Simulation summary

aqueous Ge-Si scission with the HF/H3O⁺ pair as the etchant (GeH2(SiH3)-SiH3 cluster for SiGe), reactants plus 3 explicit H2O, preformed etchant complex conc. 1 M, direct non-adduct route by ωB97M-V/SMD//B3LYP-D4 (remark: this method missed its lab check) => reactant complex (RC) electronic energy relative to infinitely separated reactants -20.0 kJ mol⁻¹, electronic energy of the first transition state relative to the separated reactants (Ge-F forms, Ge-Si breaks and H transfer) 178.2 kJ/mol, ΔE_elec(separated reactants → IM, bond cleaved, new group on the centre) 178.0 kJ mol⁻¹, ΔE(TS2, H transfer) relative to separated reactants 176.3 kJ mol⁻¹, Eel(product complex) − Eel(separated reactants) -28.6 kJ mol⁻¹
Ge-Ge bond oxidation by HO2⁻ in water (Ge cluster model GeH(GeH3)(OH)-GeH3), +3 explicit H2O, 1 M etchant, 1-step oxidation by ωB97M-V/SMD//B3LYP-D4 (remark: this method missed its lab check) => reactant complex (RC) electronic energy relative to infinitely separated reactants -41.3 kJ mol⁻¹, electronic energy of the transition state relative to the separated reactants (2 Ge-O bonds form, Ge-Ge breaks, O-O breaks and H transfer) 22.2 kJ/mol, Eel(product complex) − Eel(separated reactants) -409.5 kJ mol⁻¹
aqueous Si(OSiH3)2F-OSiH3 + H2O2 reaction (Si–O cleaved, etchant O–O bond preserved, SiO2 cluster model), 3 added explicit waters, c(etchant) = 1 mol/L, along the associative path by ωB97M-V/SMD//B3LYP-D4 (remark: this method missed its lab check) => reactant complex (RC) electronic energy relative to infinitely separated reactants -31.9 kJ mol⁻¹, electronic energy of the first transition state (Si–O bond formation with hydrogen transfer) with respect to the isolated reactants -5.4 kJ mol⁻¹, electronic energy of the first intermediate (adduct) relative to the separated reactants -8.9 kJ mol⁻¹, ΔE(TS2, H transfer) relative to separated reactants 15.0 kJ mol⁻¹, electronic energy of the second intermediate (adduct) relative to the isolated reactants 11.5 kJ mol⁻¹, ΔEel of the Si–O bond-breaking transition state TS3 vs. separated reactants 12.3 kJ mol⁻¹
Si(SiH3)(OH)F-SiH3 + CH3CO3H reaction (aqueous Si-Si oxidation, cluster model of Si), reactants plus 3 explicit H2O, etchant conc. 1 M, multistep oxidative route by ωB97M-V/SMD//B3LYP-D4 (remark: this method missed its lab check) => reactant complex (RC) electronic energy relative to infinitely separated reactants -42.6 kJ mol⁻¹, electronic energy of the first transition state (Si–O bond formation with hydrogen transfer) with respect to the isolated reactants -14.3 kJ mol⁻¹, electronic energy of the intermediate (IM, adduct) relative to the separated-reactant asymptote -19.7 kJ mol⁻¹, electronic energy of the second transition state relative to the separated reactants (Si-O forms, Si-Si breaks and O-O breaks) 0.4 kJ/mol, Eel(product complex) − Eel(separated reactants) -604.2 kJ mol⁻¹
aqueous cleavage of the Si-O bond of Si(OSi(OH)3)2F-OSi(OH)3 (a cluster model of SiO2) by HF, 3 added explicit waters, c(etchant) = 1 mol/L, along the associative path by ωB97M-V/SMD//B3LYP-D4 (remark: this method missed its lab check) => reactant complex (RC) electronic energy relative to infinitely separated reactants -57.0 kJ mol⁻¹, electronic energy of the first transition state (Si–F bond formation with hydrogen transfer) with respect to the isolated reactants -13.9 kJ mol⁻¹, electronic energy of the first intermediate (adduct) relative to the separated reactants -32.9 kJ mol⁻¹, ΔE(TS2, H transfer) relative to separated reactants -14.1 kJ mol⁻¹, electronic energy of the second intermediate (adduct) relative to the isolated reactants -31.0 kJ mol⁻¹, ΔEel of the Si–O bond-breaking transition state TS3 vs. separated reactants -30.8 kJ mol⁻¹
Ge-H scission by HF (aq., Ge(SiH3)(OH)2-H cluster for SiGe), microsolvated by 3 additional H2O, c(etchant) = 1 mol/L, direct path without an adduct by ωB97M-V/SMD//B3LYP-D4 (remark: this method missed its lab check) => reactant complex (RC) electronic energy relative to infinitely separated reactants -37.3 kJ mol⁻¹, electronic energy of the transition state relative to the separated reactants (Ge-F forms, Ge-H breaks and H transfer) 63.3 kJ/mol, Eel(product complex) − Eel(separated reactants) -50.3 kJ mol⁻¹
Si-H bond oxidation by H2O2 in water (SiGe cluster model Si(GeH3)F2-H), reactants plus 3 explicit H2O, etchant conc. 1 M, multistep oxidative route by ωB97M-V/SMD//B3LYP-D4 (remark: this method missed its lab check) => reactant complex (RC) electronic energy relative to infinitely separated reactants -27.0 kJ mol⁻¹, electronic energy of the first transition state (Si–O bond formation with hydrogen transfer) with respect to the isolated reactants -11.1 kJ mol⁻¹, electronic energy of the intermediate (IM, adduct) relative to the separated-reactant asymptote -22.0 kJ mol⁻¹, Eel(product complex) − Eel(separated reactants) -495.3 kJ mol⁻¹
the aqueous cleavage of the Si-O bond of Si(OH)2F-OSi(OH)3 (a cluster model of SiO2) by OH⁻, 4 further explicit waters, etchant at 1 mol/L, associative path by ωB97M-V/SMD//B3LYP-D4 (remark: this method missed its lab check) => reactant complex (RC) electronic energy relative to infinitely separated reactants -130.2 kJ mol⁻¹, electronic energy of the first transition state (Si–O bond formation with hydrogen transfer) with respect to the isolated reactants -92.2 kJ mol⁻¹, electronic energy of the intermediate (IM, adduct) relative to the separated-reactant asymptote -133.2 kJ mol⁻¹, electronic energy change from the isolated reactants to transition state 2 (Si-O bond dissociation) -94.8 kJ mol⁻¹, Eel(product complex) − Eel(separated reactants) -111.7 kJ mol⁻¹
reaction of H3O⁺(aq) with the SnO2 model cluster Sn(OH)3-OSn(OH)3 that hydrolyzes the Sn–O bond, 1 M etchant, +3 explicit H2O, hydrolytic cleavage by ωB97M-V/SMD//B3LYP-D4 (remark: this method missed its lab check; includes the metal's uptake of water; the metal may hold too few waters; forms with a further bridge, which can be much lower, were left out) => reactant complex (RC) electronic energy relative to infinitely separated reactants -168.6 kJ mol⁻¹, transition-state electronic energy for Sn–O bond cleavage relative to separated reactants -118.9 kJ mol⁻¹, Eel(product complex) − Eel(separated reactants) -145.4 kJ mol⁻¹
the aqueous cleavage of the Si-O bond of Si(OH)3-OSiF3 (a cluster model of SiO2) by HF2⁻, 3 further explicit waters, etchant at 1 mol/L, associative path by ωB97M-V/SMD//B3LYP-D4 (remark: this method missed its lab check) => reactant complex (RC) electronic energy relative to infinitely separated reactants -63.9 kJ mol⁻¹, electronic energy of the first saddle point (Si–F bond formation) measured from the separated reactants -41.9 kJ mol⁻¹, electronic energy of the intermediate (IM, adduct) relative to the separated-reactant asymptote -70.6 kJ mol⁻¹, ΔE(TS2, Si–O cleavage + H transfer) vs. separated reactants -45.7 kJ mol⁻¹, Eel(product complex) − Eel(separated reactants) -71.9 kJ mol⁻¹
aqueous In(OH)F(H2O)-OIn(OH)2(H2O) + H2O2 reaction (In–O cleaved, etchant O–O bond preserved, In2O3 cluster model), microsolvated by 3 extra waters, 1 mol/L etchant, metal binds the entering ligand first by ωB97M-V/SMD//B3LYP-D4 (remark: this method missed its lab check; includes the metal's uptake of water; the metal may hold too few waters; forms with a further bridge, which can be much lower, were left out) => reactant complex (RC) electronic energy relative to infinitely separated reactants -119.7 kJ mol⁻¹, electronic energy of the first saddle point (In–O bond formation) measured from the separated reactants -82.8 kJ mol⁻¹, electronic energy change from the separated reactants to the first intermediate (metal bearing a new group other than water, bond still intact) -108.6 kJ mol⁻¹, ΔE(TS2, H transfer) relative to separated reactants -100.9 kJ mol⁻¹, electronic energy, with respect to the isolated reactants, of the second intermediate with the bond unbroken and a new group other than H2O bound to the metal centre -123.4 kJ mol⁻¹, electronic energy of the third transition state (In–O bond breaking with hydrogen transfer) with respect to the isolated reactants -65.8 kJ mol⁻¹
aqueous cleavage of the Ga-O bond of [Ga(OH)3-OSi(OH)3]⁻ (a cluster model of a silicate of Ga) by HF with H3O⁺, route starting with metal binding of the new group, in 1 M pre-associated etchant with 3 extra explicit solvent waters by ωB97M-V/SMD//B3LYP-D4 (remark: this method missed its lab check; includes the metal's uptake of water; the metal may hold too few waters; forms with a further bridge, which can be much lower, were left out) => reactant complex (RC) electronic energy relative to infinitely separated reactants -125.2 kJ mol⁻¹, electronic energy of the first saddle point (Ga–F bond formation) measured from the separated reactants -101.2 kJ mol⁻¹, electronic energy change from the separated reactants to the first intermediate (metal bearing a new group other than water, bond still intact) -150.3 kJ mol⁻¹, ΔE(TS2, H transfer) relative to separated reactants -115.7 kJ mol⁻¹, electronic energy, with respect to the isolated reactants, of the second intermediate with the bond unbroken and a new group other than H2O bound to the metal centre -122.2 kJ mol⁻¹, ΔEel of the Ga–O bond-breaking transition state TS3 vs. separated reactants -114.0 kJ mol⁻¹
the aqueous cleavage of the Si-H bond of SiH2F-H by water, 3 further explicit waters, in pure water, associative path by ωB97M-V/SMD//B3LYP-D4 (remark: this method missed its lab check) => reactant complex (RC) electronic energy relative to infinitely separated reactants -12.5 kJ mol⁻¹, electronic energy of the first intermediate (adduct) relative to the separated reactants -23.1 kJ mol⁻¹, electronic energy change from the isolated reactants to transition state 2 (2 transfers of hydrogen) 21.8 kJ mol⁻¹, electronic energy of the second intermediate (adduct) relative to the isolated reactants 20.7 kJ mol⁻¹, electronic energy of the third transition state relative to the separated reactants (Si-H breaks and H transfer) 42.4 kJ/mol, Eel(product complex) − Eel(separated reactants) -84.2 kJ mol⁻¹
splitting of the Ge–H bond in Ge(GeH3)3–H (a cluster mimicking Ge) on reaction with HF under aqueous conditions, microsolvated by 3 additional H2O, c(etchant) = 1 mol/L, direct path without an adduct by ωB97M-V/SMD//B3LYP-D4 (remark: this method missed its lab check) => reactant complex (RC) electronic energy relative to infinitely separated reactants -24.6 kJ mol⁻¹, electronic energy of the transition state relative to the separated reactants (Ge-F forms, Ge-H breaks and H transfer) 108.1 kJ/mol, Eel(product complex) − Eel(separated reactants) -8.7 kJ mol⁻¹
cleavage of the Si–Si bond in the Si cluster model SiHF2-SiH3 by HF in water, 3 added explicit waters, c(etchant) = 1 mol/L, along the associative path by ωB97M-V/SMD//B3LYP-D4 (remark: this method missed its lab check) => reactant complex (RC) electronic energy relative to infinitely separated reactants -26.2 kJ mol⁻¹, electronic energy of TS1 (Si–F bond formation and 2 H transfers) relative to the separated reactants -22.0 kJ mol⁻¹, electronic energy of the intermediate (IM, adduct) relative to the separated-reactant asymptote -45.3 kJ mol⁻¹, electronic energy of the second transition state relative to the separated reactants (Si-Si breaks and H transfer) 34.3 kJ/mol, Eel(product complex) − Eel(separated reactants) -156.4 kJ mol⁻¹
water-only wet etch step on an oxidized Zr nitride surface (cluster Zr(OH)3-NHZr(OH)3, Zr-N bond hydrolyzed), 3 extra explicit H2O, pure water, hydrolysis reaction by ωB97M-V/SMD//B3LYP-D4 (remark: this method missed its lab check; includes the metal's uptake of water; the metal may hold too few waters; forms with a further bridge, which can be much lower, were left out) => reactant complex (RC) electronic energy relative to infinitely separated reactants -196.9 kJ mol⁻¹, Eel(product complex) − Eel(separated reactants) -235.7 kJ mol⁻¹
the aqueous cleavage of the In-N bond of InCl2(H2O)-NH2 (a cluster model of InN) by H3PO4, 3 further explicit waters, etchant at 1 mol/L, a path on which the metal first binds the new group by ωB97M-V/SMD//B3LYP-D4 (remark: this method missed its lab check; includes the metal's uptake of water; the metal may hold too few waters) => reactant complex (RC) electronic energy relative to infinitely separated reactants -118.4 kJ mol⁻¹, electronic energy of the first saddle point (In–O bond formation) measured from the separated reactants -90.2 kJ mol⁻¹, relative electronic energy of the intermediate with the bond uncleaved and a new ligand other than water at the metal center (separated reactants = 0) -133.3 kJ mol⁻¹, electronic energy change from the isolated reactants to transition state 2 (In-N bond dissociation) -61.9 kJ mol⁻¹, Eel(product complex) − Eel(separated reactants) -121.7 kJ mol⁻¹
reaction of HF2⁻ with Si(OSiH3)2(GeH3)-GeH3 in water, breaking the Si–Ge bond (cluster model of native-oxide-covered SiGe), 3 added explicit waters, c(etchant) = 1 mol/L, along the associative path by ωB97M-V/SMD//B3LYP-D4 (remark: this method missed its lab check) => reactant complex (RC) electronic energy relative to infinitely separated reactants -29.3 kJ mol⁻¹, electronic energy of the first saddle point (Si–F bond formation) measured from the separated reactants -22.0 kJ mol⁻¹, electronic energy of the first intermediate (adduct) relative to the separated reactants -41.8 kJ mol⁻¹, electronic energy change from the isolated reactants to transition state 2 (Si-Ge bond dissociation) -23.3 kJ mol⁻¹, INT2 electronic energy relative to infinitely separated reactants (bond broken, new substituent on the central atom) -43.9 kJ mol⁻¹, electronic energy of the hydrogen-transfer transition state (TS3) referenced to the infinitely separated reactants -10.9 kJ mol⁻¹
oxidation by aqueous HO2⁻ of the Si-Si bond at a (100)-like Si(OH)F-Si edge site of the H-terminated Si10 cage model of silicon, reactants plus 3 explicit H2O, etchant conc. 1 M, multistep oxidative route by ωB97M-V/SMD//B3LYP-D4 (remark: this method missed its lab check) => reactant complex (RC) electronic energy relative to infinitely separated reactants -86.7 kJ mol⁻¹, electronic energy of the intermediate (IM, adduct) relative to the separated-reactant asymptote -103.8 kJ mol⁻¹, electronic energy of the second transition state relative to the separated reactants (Si-O forms, Si-Si breaks, O-O breaks and H transfer) -74.8 kJ/mol, Eel(product complex) − Eel(separated reactants) -605.1 kJ mol⁻¹
the aqueous oxidation of the Si-H bond of Si(OSiH3)3-H (a cluster model of silicon's native oxide) by HO2⁻, 3 further explicit waters, etchant at 1 mol/L, multistep oxidation by ωB97M-V/SMD//B3LYP-D4 (remark: this method missed its lab check) => reactant complex (RC) electronic energy relative to infinitely separated reactants -32.1 kJ mol⁻¹, electronic energy of the first saddle point (Si–O bond formation) measured from the separated reactants -32.0 kJ mol⁻¹, electronic energy of the intermediate (IM, adduct) relative to the separated-reactant asymptote -75.6 kJ mol⁻¹, Eel(product complex) − Eel(separated reactants) -525.0 kJ mol⁻¹
the aqueous cleavage of the Ti-N bond of Ti(OOH)(OH)2-NHTi(OH)3 (a cluster model of titanium nitride in peroxide) by HF, 3 further explicit waters, etchant at 1 mol/L, a path on which the metal first binds the new group by ωB97M-V/SMD//B3LYP-D4 (remark: this method missed its lab check; includes the metal's uptake of water; the metal may hold too few waters; forms with a further bridge, which can be much lower, were left out) => reactant complex (RC) electronic energy relative to infinitely separated reactants -63.3 kJ mol⁻¹, electronic energy of the first transition state (Ti–F bond formation with hydrogen transfer) with respect to the isolated reactants -48.1 kJ mol⁻¹, relative electronic energy of the intermediate with the bond uncleaved and a new ligand other than water at the metal center (separated reactants = 0) -111.7 kJ mol⁻¹, electronic energy change from the isolated reactants to transition state 2 (Ti-N bond dissociation) -72.4 kJ mol⁻¹, Eel(product complex) − Eel(separated reactants) -136.8 kJ mol⁻¹
the aqueous cleavage of the Ge-F bond of Ge(OH)3-F by H2O2 (keeping its O-O bond), 3 further explicit waters, etchant at 1 mol/L, associative path by ωB97M-V/SMD//B3LYP-D4 (remark: this method missed its lab check) => reactant complex (RC) electronic energy relative to infinitely separated reactants -48.1 kJ mol⁻¹, electronic energy of the first saddle point (Ge–O bond formation) measured from the separated reactants -27.2 kJ mol⁻¹, electronic energy of the first intermediate (adduct) relative to the separated reactants -42.7 kJ mol⁻¹, ΔE(TS2, H transfer) relative to separated reactants -32.9 kJ mol⁻¹, electronic energy of the second intermediate (adduct) relative to the isolated reactants -40.1 kJ mol⁻¹, electronic energy of the third transition state relative to the separated reactants (Ge-F breaks and 2 H transfers) -4.9 kJ/mol
wet-etch step in which aqueous H3PO4 breaks the Si-O bond of SiH2(OH)-OSiH3 (a cluster representing HSQ), 3 added explicit waters, c(etchant) = 1 mol/L, along the associative path by ωB97M-V/SMD//B3LYP-D4 (remark: this method missed its lab check) => reactant complex (RC) electronic energy relative to infinitely separated reactants -43.7 kJ mol⁻¹, electronic energy of the first saddle point (Si–O bond formation) measured from the separated reactants -10.0 kJ mol⁻¹, electronic energy of the intermediate (IM, adduct) relative to the separated-reactant asymptote -12.2 kJ mol⁻¹, ΔE(TS2, Si–O cleavage + H transfer) vs. separated reactants 0.3 kJ mol⁻¹, Eel(product complex) − Eel(separated reactants) -33.3 kJ mol⁻¹
aqueous Si-O scission with the H3PO4/H3O⁺ pair as the etchant (Si(OSiH3)2(OH)-OSiH3 cluster for SiO2), 3 additional explicit water molecules, 1 M preassociated etchant, associative pathway by ωB97M-V/SMD//B3LYP-D4 (remark: this method missed its lab check) => reactant complex (RC) electronic energy relative to infinitely separated reactants -39.1 kJ mol⁻¹, electronic energy of the first saddle point (Si–O bond formation) measured from the separated reactants -23.6 kJ mol⁻¹, electronic energy of the first intermediate (adduct) relative to the separated reactants -27.8 kJ mol⁻¹, ΔE(TS2, H transfer) relative to separated reactants -4.8 kJ mol⁻¹, electronic energy of the second intermediate (adduct) relative to the isolated reactants -13.7 kJ mol⁻¹, electronic energy of the third intermediate (an adduct) with respect to the isolated reactants -11.9 kJ mol⁻¹